Calculated properties

aqueous deprotonation step [Te(C4H3O6)(OH)4]⁻ → [Te(C4H2O6)(OH)4]²⁻ + H⁺, ligand, in any protonation state: L-tartrate | DLPNO-CCSD(T)/CBS//B3LYP-D4 plus ωB97M-V/SMD solvation with no outer waters and a literature proton hydration energy (remark: the same calculation in ωB97M-V/SMD missed its lab check; the method's mean absolute error on like measurements is 4.4 log units) | pKa (25 °C) 3.3
deprotonation of [Sn(C2O4)(H2O)2] in water to give [Sn(C2O4)(OH)]⁻, H2O and H⁺, ligand, in any protonation state: oxalate | r²SCAN-D4/SMD//B3LYP-D4 with no outer waters and a literature proton hydration energy (remark: the same calculation in ωB97M-V/SMD missed its lab check; the method's mean absolute error on like measurements is 4.0 log units) | pKa (25 °C) 3.1
formation of [Hg(C2H3N3)(OH)(H2O)]⁺(aq) from [Hg(C2H3N3)(H2O)5]²⁺(aq) with release of H⁺ and 3 H2O into solution, ligand, in any protonation state: 1,2,4-triazole | DLPNO-CCSD(T)/CBS//B3LYP-D4 plus ωB97M-V/SMD solvation with no outer waters and a literature proton hydration energy (remark: the same calculation in ωB97M-V/SMD missed its lab check; the method's mean absolute error on like measurements is 4.4 log units) | pKa (25 °C) -9.0
acid–base equilibrium [Ce(C6H6O7)(H2O)5]²⁺ ⇌ H⁺ + [Ce(C6H5O7)(H2O)5]⁺ in aqueous medium, ligand, in any protonation state: citrate | PBE0-D3(BJ)/SMD//B3LYP-D4 with 12 explicit outer waters (remark: the same calculation in ωB97M-V/SMD missed its lab check; the method's mean absolute error on like measurements is 2.2 log units) | pKa (25 °C) -1.9